Q: What does PBEsol on r2SCAN geometries give for F on N's site (in the electrode's outer plane; nearest its centre are F at 0.0 Å, Ti at 2.2 Å and Ti at 2.3 Å) in a stack of (010)-oriented monoclinic ZrO$_2$ between two (001)-oriented TiN electrodes with O added at an areal density of 5.5 nm⁻² (remark: atoms' shifts narrowly missed their lab check; one small model of the interface)?
A: The initial-state N 1s binding-energy shift caused by the defect (mean over 2 atoms 2.9 Å from the defect's centre, the 3rd highest in value of 3 sorts there) is -0.11 eV, the initial-state N 1s binding-energy shift caused by the defect (mean over 3 atoms 2.9 Å from the defect's centre, the 2nd highest in value of 3 sorts there) is 0.05 eV, the initial-state N 1s binding-energy shift caused by the defect (one atom 2.9 Å from the defect's centre, the highest in value of 3 sorts there) is 0.12 eV, the initial-state O 1s binding-energy shift caused by the defect (one atom 3.0 Å from the defect's centre) is -0.06 eV, the initial-state N 1s binding-energy shift caused by the defect (one atom 3.1 Å from the defect's centre, the lower in value of 2 sorts there) is -0.06 eV and the initial-state N 1s binding-energy shift caused by the defect (one atom 3.1 Å from the defect's centre, the higher in value of 2 sorts there) is 0.09 eV.

Q: What does PBEsol on HSE06 geometries give for interstitial H (charge +1; 3.3 Å into the amorphous Si3N4 from the interface; nearest its centre are H at 0.0 Å, N at 1.0 Å and H at 1.6 Å) in a stack of Si$_3$N$_4$/Si(111) stack (remark: atoms' shifts narrowly missed their lab check; one small model of the interface)?
A: The initial-state N 1s binding-energy shift caused by the defect (one atom 1.0 Å from the defect's centre) is 2.73 eV, the initial-state N 1s binding-energy shift caused by the defect (one atom 2.2 Å from the defect's centre) is 0.64 eV, the initial-state Si 2p binding-energy shift caused by the defect (one atom 2.3 Å from the defect's centre) is 1.04 eV, the initial-state Si 2p binding-energy shift caused by the defect (one atom 2.4 Å from the defect's centre) is 1.04 eV, the initial-state Si 2p binding-energy shift caused by the defect (one atom 2.6 Å from the defect's centre) is 0.40 eV and the initial-state N 1s binding-energy shift caused by the defect (one atom 2.7 Å from the defect's centre) is 0.48 eV.

Q: What does PBEsol on HSE06 geometries give for an N dangling bond (backed by two Si) with Se in place of the N (charge +2; 5.3 Å into the amorphous Si3N4 from the interface; nearest its centre are Se at 0.0 Å, N at 1.9 Å and Si at 2.3 Å) in a stack of layer of SiO$_2$ on top of Si$_3$N$_4$ (remark: atoms' shifts narrowly missed their lab check; one small model of the interface)?
A: The initial-state N 1s binding-energy shift caused by the defect (one atom 1.9 Å from the defect's centre) is 2.87 eV, the initial-state Si 2p binding-energy shift caused by the defect (one atom 2.3 Å from the defect's centre) is 1.37 eV, the initial-state N 1s binding-energy shift caused by the defect (one atom 2.6 Å from the defect's centre) is 2.13 eV, the initial-state Si 2p binding-energy shift caused by the defect (one atom 2.7 Å from the defect's centre) is 1.70 eV, the initial-state Si 2p binding-energy shift caused by the defect (one atom 3.1 Å from the defect's centre, the lower in value of 2 sorts there) is 1.18 eV and the initial-state Si 2p binding-energy shift caused by the defect (one atom 3.1 Å from the defect's centre, the higher in value of 2 sorts there) is 1.37 eV.

Q: What does PBEsol on HSE06 geometries give for an N vacancy (charge +3; 4.0 Å into the amorphous Si3N4 from the interface at the N face (000-1) of GaN; nearest its centre are Si at 1.7 Å, N at 1.7 Å and N at 2.1 Å) in a stack of polar-oriented GaN with Si$_3$N$_4$ overlayers (remark: atoms' shifts narrowly missed their lab check; one small model of the interface)?
A: The initial-state N 1s binding-energy shift caused by the defect (one atom 2.6 Å from the defect's centre) is 1.58 eV, the initial-state N 1s binding-energy shift caused by the defect (one atom 2.9 Å from the defect's centre, the lower in value of 2 sorts there) is 1.00 eV, the initial-state N 1s binding-energy shift caused by the defect (one atom 2.9 Å from the defect's centre, the higher in value of 2 sorts there) is 1.71 eV, the initial-state N 1s binding-energy shift caused by the defect (one atom 3.0 Å from the defect's centre) is 1.77 eV, the initial-state Si 2p binding-energy shift caused by the defect (one atom 3.0 Å from the defect's centre) is 1.54 eV and the initial-state N 1s binding-energy shift caused by the defect (one atom 3.1 Å from the defect's centre, the lower in value of 2 sorts there) is 0.70 eV.

Q: What does PBEsol on HSE06 geometries give for an N dangling bond (backed by two Ga and one Al) (charge +1; 0.6 Å into the Al0.25Ga0.75N from the interface at the N face (000-1) of Al0.25Ga0.75N; nearest its centre are N at 0.0 Å, Si at 1.8 Å and Al at 1.9 Å) in a stack of polar-oriented Al$_{0.25}$Ga$_{0.75}$N with Si$_3$N$_4$ overlayers (remark: atoms' shifts narrowly missed their lab check; one small model of the interface; the defect has rebonded away from its first site)?
A: The initial-state N 1s binding-energy shift caused by the defect (one atom 3.2 Å from the defect's centre, the highest in value of 3 sorts there) is 0.49 eV and the initial-state N 1s binding-energy shift caused by the defect (mean over 2 atoms 3.3 Å from the defect's centre) is 0.35 eV.

Task: estimate the PBEsol on r2SCAN geometries result for interstitial N (1.6 Å into the amorphous HfO2 from the electrode's outer plane; nearest its centre are N at 0.0 Å, Ta at 1.9 Å and Ta at 2.0 Å) in a stack of TaN(001)/amorphous HfO$_2$/TaN(001) with an excess of 4.8 O atoms nm⁻² (remark: atoms' shifts narrowly missed their lab check; one small model of the interface; the stack has a lower, rebuilt form; includes a wider rearrangement of the stack).
Answer: initial-state N 1s binding-energy shift caused by the defect (one atom 2.7 Å from the defect's centre, the higher in value of 2 sorts there) -0.70 eV, initial-state O 1s binding-energy shift caused by the defect (one atom 2.8 Å from the defect's centre) -0.23 eV, initial-state O 1s binding-energy shift caused by the defect (one atom 3.0 Å from the defect's centre) 0.05 eV, initial-state N 1s binding-energy shift caused by the defect (one atom 3.1 Å from the defect's centre) -0.43 eV, initial-state O 1s binding-energy shift caused by the defect (one atom 3.4 Å from the defect's centre) -0.08 eV and initial-state Hf 4f binding-energy shift caused by the defect (one atom 3.4 Å from the defect's centre) -0.06 eV

Task: estimate the PBEsol on HSE06 geometries result for a Ga dangling bond (backed by three N) with Ge in place of the Ga (charge +2; 1.3 Å into the GaN from the interface at the Ga face (0001) of GaN; nearest its centre are Ge at 0.0 Å, N at 1.8 Å and N at 1.8 Å) in a stack of Al2SiO5 on GaN(0001) (remark: atoms' shifts narrowly missed their lab check; one small model of the interface).
Answer: initial-state N 1s binding-energy shift caused by the defect (one atom 1.8 Å from the defect's centre, the 3rd highest in value of 3 sorts there) 1.73 eV, initial-state N 1s binding-energy shift caused by the defect (one atom 1.8 Å from the defect's centre, the 2nd highest in value of 3 sorts there) 1.90 eV, initial-state N 1s binding-energy shift caused by the defect (one atom 1.8 Å from the defect's centre, the highest in value of 3 sorts there) 2.04 eV, initial-state N 1s binding-energy shift caused by the defect (one atom 2.8 Å from the defect's centre) 1.13 eV, initial-state Ga 2p binding-energy shift caused by the defect (one atom 3.0 Å from the defect's centre, the 3rd highest in value of 3 sorts there) 1.10 eV and initial-state Ga 2p binding-energy shift caused by the defect (one atom 3.0 Å from the defect's centre, the 2nd highest in value of 3 sorts there) 1.17 eV

Task: estimate the PBEsol on HSE06 geometries result for an N vacancy with added F (charge 0; 0.6 Å into the Al0.25Ga0.75N from the interface at the Ga face (0001) of Al0.25Ga0.75N; nearest its centre are F at 0.0 Å, Al at 1.8 Å and Ga at 1.9 Å) in a stack of Al$_{0.25}$Ga$_{0.75}$N(0001) with an overlayer of Al$_2$O$_3$ (remark: atoms' shifts narrowly missed their lab check; one small model of the interface; the glass has partly ordered).
Answer: initial-state N 1s binding-energy shift caused by the defect (one atom 2.7 Å from the defect's centre, the higher in value of 2 sorts there) 0.10 eV, initial-state O 1s binding-energy shift caused by the defect (one atom 2.8 Å from the defect's centre) -0.14 eV, initial-state Ga 2p binding-energy shift caused by the defect (one atom 2.8 Å from the defect's centre) 0.08 eV, initial-state Ga 2p binding-energy shift caused by the defect (one atom 2.9 Å from the defect's centre) -0.01 eV, initial-state Al 2p binding-energy shift caused by the defect (one atom 3.1 Å from the defect's centre) -0.04 eV and initial-state O 1s binding-energy shift caused by the defect (one atom 3.2 Å from the defect's centre) 0.04 eV

Q: What does PBEsol on r2SCAN geometries give for interstitial F (2.1 Å into the orthorhombic Hf0.5Zr0.5O2 from the electrode's outer plane that the polarization points away from; nearest its centre are F at 0.0 Å, Ti at 2.1 Å and Zr at 2.1 Å) in a stack of orthorhombic Hf$_{0.5}$Zr$_{0.5}$O$_2$ capacitor with TiN(111) electrodes and an excess of 5.6 oxygen atoms per nm² (remark: atoms' shifts narrowly missed their lab check; one small model of the interface; the oxide has a head-to-head domain wall)?
A: The initial-state N 1s binding-energy shift caused by the defect (one atom 3.4 Å from the defect's centre) is 0.02 eV, the initial-state Ti 2p binding-energy shift caused by the defect (one atom 3.4 Å from the defect's centre) is 0.03 eV, the initial-state Hf 4f binding-energy shift caused by the defect (one atom 3.5 Å from the defect's centre) is -0.12 eV and the initial-state Ti 2p binding-energy shift caused by the defect (one atom 3.5 Å from the defect's centre) is 0.03 eV.